YRhC2 (space group Amm2) was studied in SCAN+rVV10, where its density of states within about 0.2 eV of the Fermi level equals 0.179 states/eV per atom.

Within HISS, NiAgIn4 intermetallic (space group P4/mmm, #123) (P = 3 GPa) is found to have a density of states within about 0.2 eV of the Fermi level of 0.256 states/eV per atom.

Within WC, BeAg2GeTe4 (space group I-42m, #121) (with the lattice vectors of BeAg2SnTe4) is found to have a density of states within about 0.2 eV of the Fermi level of 0.331 states/eV per atom.

Ta2Ti2GeSi (space group P4mm) was studied in SOGGA, where its density of states within about 0.2 eV of the Fermi level equals 0.575 states/eV per atom, its shear modulus (Hill average) equals 82.21 GPa, its Young's modulus (Hill average) equals 215.2 GPa, its elastic constant C11 equals 246.5 GPa, its elastic constant C12 equals 190.1 GPa and its elastic constant C13 equals 112.3 GPa.